{"formula": "BiHg4Ba4K4Sb3", "sg": "P-43m", "xc": "PBEsol", "remark": "doubtful", "relative permittivity ε_r (electronic contribution, averaged over directions)": 18.69, "static refractive index n(0) averaged over directions": 4.323}
{"formula": "Pb3Ca2As3O12Br", "sg": "P6_3/m", "xc": "PBEsol", "relative permittivity ε_r (electronic contribution, averaged over directions)": 4.408, "static refractive index n(0) averaged over directions": 2.099, "double refraction (n_e − n_o)": 0.041}
{"formula": "CaSr2BaO4", "sg": "P4/mmm", "xc": "PBEsol", "relative permittivity ε_r (electronic contribution, averaged over directions)": 4.013, "static refractive index n(0) averaged over directions": 2.003, "double refraction (n_e − n_o)": 0.000}
{"formula": "Zn2CaCs2Se2S2", "sg": "C2/m", "xc": "PBEsol", "relative permittivity ε_r (electronic contribution, averaged over directions)": 5.072, "static refractive index n(0) averaged over directions": 2.252}
{"formula": "LiBS2", "sg": "I-42d", "xc": "PBEsol", "relative permittivity ε_r (electronic contribution, averaged over directions)": 5.583, "static refractive index n(0) averaged over directions": 2.363, "double refraction (n_e − n_o)": 0.007}
{"formula": "WPtSrO6", "sg": "P312", "xc": "LDA", "relative permittivity ε_r (electronic contribution, averaged over directions)": 5.249, "static refractive index n(0) averaged over directions": 2.291}
{"formula": "AlCd2CuS4", "sg": "I-4", "xc": "PBEsol", "remark": "doubtful", "relative permittivity ε_r (electronic contribution, averaged over directions)": 6.872, "static refractive index n(0) averaged over directions": 2.621}
{"formula": "Cs2Li2CdHgSe4", "sg": "C222", "xc": "PBEsol", "remark": "doubtful", "relative permittivity ε_r (electronic contribution, averaged over directions)": 5.962, "static refractive index n(0) averaged over directions": 2.442}
{"formula": "K2TeIBr3", "sg": "Fmm2", "xc": "PBEsol", "relative permittivity ε_r (electronic contribution, averaged over directions)": 3.971, "static refractive index n(0) averaged over directions": 1.993}
{"formula": "AgCuB2S4", "sg": "I-4", "xc": "PBEsol", "relative permittivity ε_r (electronic contribution, averaged over directions)": 8.368, "static refractive index n(0) averaged over directions": 2.893}
{"formula": "Li4TeSeO8", "sg": "P222_1", "xc": "PBEsol", "relative permittivity ε_r (electronic contribution, averaged over directions)": 3.546, "static refractive index n(0) averaged over directions": 1.883}
{"formula": "GaAlZnSiAs4", "sg": "I-4", "xc": "PBEsol", "remark": "doubtful", "relative permittivity ε_r (electronic contribution, averaged over directions)": 12.18, "static refractive index n(0) averaged over directions": 3.490}
{"formula": "Sn2GeSi3N8", "sg": "Cc", "xc": "r²SCAN+D3(BJ)", "relative permittivity ε_r (electronic contribution, averaged over directions)": 4.683, "static refractive index n(0) averaged over directions": 2.164}
{"formula": "Zn2AgBO4", "sg": "I-42m", "xc": "PBEsol", "remark": "doubtful", "relative permittivity ε_r (electronic contribution, averaged over directions)": 4.881, "static refractive index n(0) averaged over directions": 2.209}
{"formula": "BaS2O", "sg": "Aea2", "xc": "PBEsol", "remark": "doubtful", "relative permittivity ε_r (electronic contribution, averaged over directions)": 4.729, "static refractive index n(0) averaged over directions": 2.175}
{"formula": "Y2Si2O7", "sg": "P4_32_12", "xc": "PBEsol", "relative permittivity ε_r (electronic contribution, averaged over directions)": 3.495, "static refractive index n(0) averaged over directions": 1.870, "double refraction (n_e − n_o)": -0.022, "measured": "Y2Si2O7 (phase not stated): refractive index = 1.731 (at 589 nm, least principal value)"}
{"formula": "CdCaBaPAs", "sg": "Cmc2_1", "xc": "PBEsol", "remark": "doubtful", "relative permittivity ε_r (electronic contribution, averaged over directions)": 10.78, "static refractive index n(0) averaged over directions": 3.284}
{"formula": "RbCl3", "sg": "R-3m", "xc": "PBEsol", "relative permittivity ε_r (electronic contribution, averaged over directions)": 2.483, "static refractive index n(0) averaged over directions": 1.576}
{"formula": "Cs2PtIClBr2", "sg": "Pm", "xc": "PBEsol", "relative permittivity ε_r (electronic contribution, averaged over directions)": 3.113, "static refractive index n(0) averaged over directions": 1.764}
{"formula": "Bi3Ca3As2PSeS2", "sg": "P1", "xc": "PBEsol", "remark": "doubtful", "relative permittivity ε_r (electronic contribution, averaged over directions)": 13.99, "static refractive index n(0) averaged over directions": 3.740}
{"formula": "Ca3SiN3", "sg": "R-3", "xc": "PBEsol", "remark": "doubtful", "relative permittivity ε_r (electronic contribution, averaged over directions)": 7.962, "static refractive index n(0) averaged over directions": 2.822}
{"formula": "Al6As5N", "sg": "P31m", "xc": "PBEsol", "remark": "doubtful", "relative permittivity ε_r (electronic contribution, averaged over directions)": 9.801, "static refractive index n(0) averaged over directions": 3.131}
{"formula": "Na3TlI4", "sg": "Cmmm", "xc": "PBEsol", "relative permittivity ε_r (electronic contribution, averaged over directions)": 4.102, "static refractive index n(0) averaged over directions": 2.025}
{"formula": "SrBaNaO6I", "sg": "F-43m", "xc": "LDA", "relative permittivity ε_r (electronic contribution, averaged over directions)": 3.598, "static refractive index n(0) averaged over directions": 1.897, "double refraction (n_e − n_o)": 0.000}